HSE gives Cu2YMgSi2 (space group P-3m1, no. 164) a calculated bandgap of 0.0 eV.